Computed values

Within r2SCAN+rVV10, the reaction Ru(EtCp)2 → C14H17Ru* + H* (by C-H scission; Ru(EtCp)2 = bis(ethylcyclopentadienyl)ruthenium) at a full inhibitor layer of diethyl sulfide (bound by Et2S → C4H9S* + ½ H2; 2.7 per nm²), less one molecule per cell, on pristine Cu(111) (1.48 nm² cell) (remark: the inhibitors move aside, over an unknown barrier) is found to have a Bader charge of the reacting Cu atom at the transition state of 0.17 e, a Bader charge of the reacting C atom at the transition state of -0.29 e and a Bader charge of the reacting H atom at the transition state of -0.06 e.